Calculations on a Ga atom (bonded to 4 O; 2.84 Å from the defect) at interstitial H (charge -1; as H on metal; nearest metals Zn at 1.7 Å, Zn at 1.7 Å, Ga at 2.8 Å, Zn at 3.4 Å and Ga at 3.5 Å) in amorphous InGaZnO4 with LAK on r2SCAN geometries (remark: such values missed their lab check; a learned potential made the glass; usually not the lowest form at this charge; includes a lasting rearrangement of the glass) yield a nuclear quadrupole coupling constant C_Q of ⁷¹Ga of 23.7 MHz.